Mo2Co3Ni3 in P-6m2 / r2SCAN / mass per unit volume 9.945 g/cm^3 / mean nearest-neighbor separation 2.485 angstrom / cell parameter a 5.053 angstrom / c 4.114 angstrom / mean Co-site bond distance (CN = 12) 2.521 angstrom